formula & space group & theory & result \\
\hline
monoclinic ZrSe$_{2}$ & P2$_{1}$/m & r2SCAN & optical dielectric constant 11.6; lattice contribution to the permittivity ε$_{latt}$ 7.73; refractive index 3.40; birefringence magnitude 0.455; optical reflectivity at photon energies below E$_{g}$ 0.298; high-frequency polarizability α$_{∞}$ 13.2 Å³ per formula unit \\
orthorhombic UO$_{2}$Cl$_{2}$ & Pnma & r2SCAN & optical dielectric constant 3.96; lattice contribution to the permittivity ε$_{latt}$ 4.96; refractive index 1.99; birefringence magnitude 0.453; optical reflectivity at photon energies below E$_{g}$ 0.110; high-frequency polarizability α$_{∞}$ 12.8 Å³ per formula unit \\
orthorhombic RbSb(SO$_{4}$)F$_{2}$ & Pna2$_{1}$ & HSE06 & optical dielectric constant 2.59; refractive index 1.61; birefringence magnitude 0.092; optical reflectivity at photon energies below E$_{g}$ 0.054; high-frequency polarizability α$_{∞}$ 12.0 Å³ per formula unit \\
cubic NbFeRuAl & F-43m & r2SCAN & mean atomic volume 14 Å^3/atom \\